Formula & Symmetry & System & Functional & Remark & Result & observed \\
\hline
tetragonal Au1 Cu5 Pt4 & P4/mmm, #123 & - & PET-OMat-S (machine-learned potential) & - & shear modulus (VRH average) 52.16 GPa; VRH Young's modulus 142.4 GPa; stiffness matrix element C11 269.8 GPa; stiffness matrix element C12 116.8 GPa; stiffness matrix element C13 158.6 GPa; stiffness matrix element C33 188.4 GPa & - \\
orthorhombic Co5 Ir1 Ta1 Ti1 & Pmm2, #25 & - & PET-OMat-S (machine-learned potential) & - & shear modulus (VRH average) 118.8 GPa; VRH Young's modulus 300.3 GPa; ν (Hill average) 0.264; longitudinal acoustic velocity (polycrystalline average) 5.535 km s⁻¹; transverse wave speed c$_T$ in a polycrystalline solid 3.134 km s⁻¹; elastic Debye temperature θ$_D$ 449.7 K & - \\
trigonal Ba3 Fe2 Mg1 O9 & P$\bar{3}$m1, #164 & - & PET-OMat-S (machine-learned potential) & - & shear modulus (VRH average) 57.39 GPa; VRH Young's modulus 144.3 GPa; stiffness matrix element C11 180.7 GPa; stiffness matrix element C12 60.68 GPa; stiffness matrix element C13 55.03 GPa; stiffness matrix element C33 189.1 GPa & - \\
trigonal Fe2 Ge2 La1 Ti1 & P$\bar{3}$m1, #164 & - & SevenNet-l3i5 (machine-learned potential) & - & shear modulus (VRH average) 37.68 GPa; VRH Young's modulus 100.4 GPa; stiffness matrix element C11 162.0 GPa; stiffness matrix element C12 94.54 GPa; stiffness matrix element C13 59.45 GPa; stiffness matrix element C33 153.3 GPa & - \\
trigonal Al3 Ca3 Ge2 Nb1 O14 & P321, #150 & at the lattice parameters of Ca$_3$Al$_3$Si$_2$NbO$_{14}$ & MACE-MPA-0 (machine-learned potential) & - & shear modulus (VRH average) 39.93 GPa; VRH Young's modulus 107.1 GPa; stiffness matrix element C11 144.8 GPa; stiffness matrix element C12 85.32 GPa; stiffness matrix element C13 85.40 GPa; stiffness matrix element C33 234.5 GPa & - \\
cubic Ba6 O8 Sn1 & Fm$\bar{3}$m, #225 & - & rigid-ion Morse (force field) & - & shear modulus (VRH average) 32.58 GPa; VRH Young's modulus 82.28 GPa; stiffness matrix element C11 117.9 GPa; stiffness matrix element C12 27.80 GPa; stiffness matrix element C44 26.17 GPa; ν (Hill average) 0.263 & - \\
tetragonal Mg4 S1 Se1 Te2 & P$\bar{4}$m2, #115 & - & PBEsol & - & shear modulus (VRH average) 13.53 GPa; VRH Young's modulus 36.77 GPa; stiffness matrix element C11 67.63 GPa; stiffness matrix element C12 27.16 GPa; stiffness matrix element C13 38.24 GPa & - \\
tetragonal Ba1 P1 Ru2 Si1 & I4mm, #107 & - & PET-OMat-S (machine-learned potential) & - & shear modulus (VRH average) 48.52 GPa; VRH Young's modulus 119.6 GPa; stiffness matrix element C11 186.7 GPa; stiffness matrix element C12 78.29 GPa; stiffness matrix element C13 39.01 GPa; stiffness matrix element C33 74.46 GPa & - \\
hexagonal Bi1 Pb1 Rb1 & P6$_3$mc, #186 & - & SevenNet-0 (machine-learned potential) & - & shear modulus (VRH average) 3.34 GPa; VRH Young's modulus 9.05 GPa; stiffness matrix element C11 13.78 GPa; stiffness matrix element C12 9.54 GPa; stiffness matrix element C13 7.75 GPa; stiffness matrix element C33 15.45 GPa & - \\
hexagonal titanium monocarbide & P6$_3$/mmc, #194 & - & MEAM (force field) & - & shear modulus (VRH average) 146.8 GPa; VRH Young's modulus 365.9 GPa; relative energy (rocksalt phase = 0) -156.8 meV/atom; ν (Hill average) 0.246; longitudinal acoustic velocity (polycrystalline average) 9.864 km s⁻¹; transverse wave speed c$_T$ in a polycrystalline solid 5.727 km s⁻¹ & TiC (Fm-3m): Young's modulus = 450 GPa (refractory fibre), longitudinal speed of sound = 10.12 km/s (ceramic, ultrasonic pulse-echo), transverse speed of sound = 6.1 km/s (ceramic, 96% dense, pulse-echo ultrasonic); TiC (cubic, Fm-3m): shear modulus = 182 GPa (293 K, polycrystal average from single-crystal data); TiC (face centered cubic, Fm-3m): Poisson's ratio = 0.19 \\
orthorhombic B4 Co2 Ta1 & Immm, #71 & - & SevenNet-0 (machine-learned potential) & - & shear modulus (VRH average) 73.50 GPa; VRH Young's modulus 202.2 GPa; ν (Hill average) 0.376; longitudinal acoustic velocity (polycrystalline average) 6.267 km s⁻¹; transverse wave speed c$_T$ in a polycrystalline solid 2.796 km s⁻¹; elastic Debye temperature θ$_D$ 457.9 K & - \\
MnAu2Ag6 & P-1 & - & SevenNet-l3i5 (machine-learned potential) & - & shear modulus (VRH average) 19.97 GPa; VRH Young's modulus 56.25 GPa; ν (Hill average) 0.408; longitudinal acoustic velocity (polycrystalline average) 3.366 km s⁻¹; transverse wave speed c$_T$ in a polycrystalline solid 1.325 km s⁻¹; elastic Debye temperature θ$_D$ 171.3 K & - \\
orthorhombic ordered HgSe$_{0.125}$Te$_{0.875}$ & Pmm2, #25 & - & MACE-MPA-0 (machine-learned potential) & - & shear modulus (VRH average) 14.28 GPa; VRH Young's modulus 38.02 GPa; ν (Hill average) 0.331; longitudinal acoustic velocity (polycrystalline average) 2.771 km s⁻¹; transverse wave speed c$_T$ in a polycrystalline solid 1.393 km s⁻¹; elastic Debye temperature θ$_D$ 140.4 K & - \\
monoclinic C4 Mo1 W2 Zr1 & P2/m, #10 & - & PET-OMAD-S (machine-learned potential) & - & shear modulus (VRH average) 148.8 GPa; VRH Young's modulus 385.1 GPa; ν (Hill average) 0.294; longitudinal acoustic velocity (polycrystalline average) 6.618 km s⁻¹; transverse wave speed c$_T$ in a polycrystalline solid 3.571 km s⁻¹; elastic Debye temperature θ$_D$ 538.1 K & - \\
CoFe2Si & Fm-3m & - & PBEsol & doubtful & shear modulus (VRH average) 66.64 GPa; VRH Young's modulus 183.5 GPa; ν (Hill average) 0.377 & - \\
orthorhombic Pb1 Pt2 Sc1 & Cmcm, #63 & - & MACE-MPA-0 (machine-learned potential) & - & shear modulus (VRH average) 28.31 GPa; VRH Young's modulus 76.90 GPa; ν (Hill average) 0.358; longitudinal acoustic velocity (polycrystalline average) 3.116 km s⁻¹; transverse wave speed c$_T$ in a polycrystalline solid 1.464 km s⁻¹; elastic Debye temperature θ$_D$ 180.2 K & - \\